Calculated properties

Compound, Case, Method, Remark, Result
reaction Ru(cymene)(chd)* → Ru(cyclo[C(C(CH3)2)CHCHC(CH3)CHCH])(chd)* + H* on Ru(0001) precovered with 5.7 CO per nm², "1.59 nm² cell, chd: 1,3-cyclohexadiene, cymene: p-cymene", harmonic transition-state theory on optB88-vdW//rev-vdW-DF2, "the same calculation in rev-vdW-DF2 missed its lab check on clean surfaces' barriers; may be too fast, as any rise to the separated fragments isn't counted", lg(k_fwd/s⁻¹) at 200 °C 7.3; lg(k_fwd/s⁻¹) at 300 °C 8.3; lg(k_fwd/s⁻¹) at 400 °C 9.1
Mo(CH2CHCH2)(CO)2(ads) → Mo(CO)2(ads) + CH2CHCH2(ads) on Mo(111), -, harmonic transition-state theory on r2SCAN+rVV10//rev-vdW-DF2, "the same calculation in rev-vdW-DF2 missed its lab check on barriers; the barrier may be far too high, as the path may not begin at the reactant's lowest pose", "lg(k_fwd/s⁻¹) at 200 °C 6.8; lg(k_fwd/s⁻¹) at 300 °C 8.1; lg(k_fwd/s⁻¹) at 400 °C 9.0; 300 °C reverse rate constant per site at unit coverages, log10(k/s⁻¹) 10.9"
reaction Ir(MeCp)(cod)* + O* → Ir(cyclo[CCH2CH2CHCHCH2CH2CH])(MeCp)* + OH* on Ir(211) precovered with 7.7 O per nm², "1.82 nm² cell, cod: 1,5-cyclooctadiene", harmonic transition-state theory on r2SCAN+rVV10//rev-vdW-DF2, "the same calculation in rev-vdW-DF2 missed its lab check on clean surfaces' barriers; an adsorbed state may be short-lived; may be too fast, as any rise to the separated fragments isn't counted", "log₁₀(k1/s⁻¹), forward step, per site with θ = 1 for each adsorbed reactant, T = 200 °C -1.1; log₁₀(k1/s⁻¹), forward step, per site with θ = 1 for each adsorbed reactant, T = 300 °C 1.4; log₁₀(k1/s⁻¹), forward step, per site with θ = 1 for each adsorbed reactant, T = 400 °C 3.1"
bond scission of adsorbed CH2C(O)CHCC that gives CHC(O)CHCC* and H* on rhodium (100), -, harmonic transition-state theory on RPBE//rev-vdW-DF2, -, "lg(k_fwd/s⁻¹) at 200 °C 6.6; lg(k_fwd/s⁻¹) at 300 °C 7.8; lg(k_fwd/s⁻¹) at 400 °C 8.7; 300 °C reverse rate constant per site at unit coverages, log10(k/s⁻¹) 10.5"